According to rev-vdW-DF2, Al₅As₆Ga in Cm (remark: doubtful: it includes the strain energy of another functional's geometry) has a ΔEf of -0.46 eV atom⁻¹. At the DFT-PBEsol level, a sheet of Sn3GeTe3SSe4 shows a ΔEf of -0.15 eV atom⁻¹. According to DFT-PBE, Pb₂Pd in I4/mcm has a ΔEf of -0.20 eV atom⁻¹. According to PET-OMAD-S (machine-learned potential), a sheet of GeP has a ΔEf of 0.01 eV atom⁻¹. At the PET-OMAD-S (machine-learned potential) level, MoSi₆W₂ in C222 shows a ΔEf of -0.45 eV atom⁻¹. According to DFT (LDA), N₆Nb₄TaV in P6̄ has a ΔEf of -1.52 eV atom⁻¹. According to SevenNet-l3i5 (machine-learned potential), ScGaO3 in Cm has a ΔEf of -2.61 eV atom⁻¹. According to optB88-vdW, NbSbSe₄ in P2/m (remark: doubtful: it includes the strain energy of another functional's geometry) has a ΔEf of -0.51 eV atom⁻¹.